Simulation summary

r²SCAN predicts that a Ga atom (bonded to 4 O; 3.90 Å from the defect) at interstitial H (charge -1; as a hydroxyl; nearest metals Ga at 2.6 Å, Ga at 2.6 Å, Ga at 2.8 Å, Ga at 2.8 Å and In at 3.0 Å) in amorphous In-Ga oxide (In:Ga = 1:5) (remark: such values missed their lab check; a learned potential made the glass; the structure isn't a minimum in HSE06; metals trap two of the electrons, and in HSE06 such forms are almost never as stable as charge +1; includes a lasting rearrangement of the glass; the sign means little, as η is near 1) has a ⁷¹Ga quadrupole coupling C_Q (eQV_zz/h) of 18.5 MHz and a η$_{Q}$ of 0.96. HSE06 on r²SCAN geometries predicts that a Ga atom (bonded to 5 O; to 4 O without the defect; 2.42 Å from the defect) at interstitial H (charge -1; as a hydroxyl; nearest metals Ga at 2.4 Å, Ga at 2.5 Å, Ga at 2.6 Å, Ga at 2.8 Å and Zn at 3.0 Å) in gallium zinc oxide (amorphous, 2 Ga per 1 Zn) (remark: such values missed their lab check; a learned potential made the glass; metals trap two of the electrons; includes a lasting rearrangement of the glass) has a ⁷¹Ga quadrupole coupling C_Q (eQV_zz/h) of 15.8 MHz. HSE06 on r²SCAN geometries gives a Ga atom (bonded to 5 O; 3.83 Å from the defect) at interstitial H (charge +1; as a hydroxyl; nearest metals Ga at 2.3 Å, Ga at 2.5 Å, Zn at 2.6 Å, Ga at 2.6 Å and Zn at 3.1 Å) in gallium zinc oxide (amorphous, 5 Ga per 1 Zn) (remark: such values missed their lab check; a learned potential made the glass) a ⁷¹Ga quadrupole coupling C_Q (eQV_zz/h) of -11.7 MHz. LAK on r²SCAN geometries gives a Ga atom (with a share of the trapped electrons; neighbours O at 1.86, 1.89 and 1.91 Å; nearest metal Ga at 2.67 Å; 1.63 Å from the defect) at an O vacancy (charge 0; the missing O was bonded to 3 Ga; nearest metals Ga at 1.6 Å, Ga at 1.7 Å, Ga at 2.3 Å, Ga at 2.9 Å and Ga at 3.1 Å) in indium gallium oxide (amorphous, 1 In per 2 Ga) (remark: such values missed their lab check; a learned potential made the glass) a ⁷¹Ga quadrupole coupling C_Q (eQV_zz/h) of -12.4 MHz and a η$_{Q}$ of 0.53. r²SCAN gives a Ga atom (bonded to 5 O; 3.91 Å from the defect) (the lower in coupling of 2 such) at an O vacancy holding one H (charge +1; as H on metal; the missing O was bonded to 3 Ga; nearest metals Ga at 1.7 Å, Ga at 1.9 Å, Ga at 2.8 Å, Ga at 2.9 Å and Ga at 3.2 Å) in non-crystalline Ga$_{2}$O$_{3}$ (remark: such values missed their lab check; a learned potential made the glass) a ⁷¹Ga quadrupole coupling C_Q (eQV_zz/h) of -21.1 MHz and a η$_{Q}$ of 0.71.